Simulation summary

We ran phonons alone in r²SCAN, at 300 K on Ti3B4N in #166 (spin-orbit: if heavy) and found that its phonon-limited resistivity at 300 K is 21.62 μΩ cm and its mean free path of electrons at 300 K in r2SCAN, with any correction for spin-orbit coupling is 6.5 nm.

When LaBe2N2 in I4/mcm (spin-orbit: if heavy) is calculated with phonons alone in r²SCAN, at 300 K, the phonon-limited resistivity at 300 K is 41.88 μΩ cm and the mean free path of electrons at 300 K in r2SCAN, with any correction for spin-orbit coupling is 4.0 nm.

When scandium aluminum boride (ScAl2B6) in #191 (spin-orbit: if heavy) is calculated with phonons alone in r²SCAN, at 300 K, the phonon-limited resistivity at 300 K is 7.28 μΩ cm and the mean free path of electrons at 300 K in r2SCAN, with any correction for spin-orbit coupling is 20.4 nm.

When D0a Cu3Al (spin-orbit: if heavy) is calculated with phonons alone in r²SCAN, at 300 K, the phonon-limited resistivity at 300 K is 4.41 μΩ cm and the mean free path of electrons at 300 K in r2SCAN, with any correction for spin-orbit coupling is 19.3 nm.

When LiPd2Be15 intermetallic in #187 (spin-orbit: if heavy) is calculated with phonons alone in r²SCAN, at 300 K, the phonon-limited resistivity at 300 K is 19.77 μΩ cm and the mean free path of electrons at 300 K in r2SCAN, with any correction for spin-orbit coupling is 13.6 nm.

In experiments on LiC6 (P6/mmm), the resistivity is 4 μΩ cm (in the basal plane, 300 K, stage 1). We ran phonons alone in r²SCAN, at 300 K on fully lithiated graphite (LiC6) (spin-orbit: if heavy) and found that its phonon-limited resistivity at 300 K is 3.26 μΩ cm and its mean free path of electrons at 300 K in r2SCAN, with any correction for spin-orbit coupling is 40.3 nm.

When FeCoNi2 intermetallic in #123 is calculated with phonons alone in PBEsol, with the spins held in order, at 300 K, the phonon-limited resistivity at 300 K is 2.04 μΩ cm and the phonon-limited mean free path of electrons at 300 K is 69.1 nm.

When LaYSbTe in #160 (spin-orbit: if heavy) is calculated with the Boltzmann equation for a metal (on r²SCAN's electron-phonon coupling, with PBEsol's spin-orbit correction), the phonon-limited resistivity at 300 K is 22.49 μΩ cm, the phonon-limited resistivity at 300 K along the best direction in r2SCAN, with any correction for spin-orbit coupling is 21.95 μΩ cm, the ratio of the highest to the lowest resistivity by direction in r2SCAN, with any correction for spin-orbit coupling is 1.04, the mean free path of electrons at 300 K in r2SCAN, with any correction for spin-orbit coupling is 9.4 nm, the Drude lifetime of the electrons at 300 K in r2SCAN, with any correction for spin-orbit coupling is 13.3 fs and the resistivity at 300 K of a square wire 8 nm wide in r2SCAN, with any correction for spin-orbit coupling is 51.2 μΩ cm.

We ran phonons alone in r²SCAN, at 300 K on NbVZn4Ga2 intermetallic in #123 (spin-orbit: if heavy) and found that its phonon-limited resistivity at 300 K is 8.71 μΩ cm and its mean free path of electrons at 300 K in r2SCAN, with any correction for spin-orbit coupling is 21.1 nm.

We ran phonons alone in r²SCAN, at 300 K on zirconium beryllium boride (Zr2BeB3) in #187 (spin-orbit: if heavy) and found that its phonon-limited resistivity at 300 K is 9.44 μΩ cm and its mean free path of electrons at 300 K in r2SCAN, with any correction for spin-orbit coupling is 12.2 nm.

Measurements on MgZn2 (P63/mmc) find a resistivity of 18.975 μΩ cm (polycrystal, 313 K, electrical conductivity, deformed sample). When C15 MgZn2 in Fd-3m (spin-orbit: if heavy) is calculated with phonons alone in r²SCAN, at 300 K, the phonon-limited resistivity at 300 K is 6.45 μΩ cm and the mean free path of electrons at 300 K in r2SCAN, with any correction for spin-orbit coupling is 24.1 nm.

When YMnCu4 intermetallic in #216 is calculated with phonons alone in PBEsol, with the spins held in order, at 300 K, the phonon-limited resistivity at 300 K is 24.62 μΩ cm and the phonon-limited mean free path of electrons at 300 K is 7.8 nm.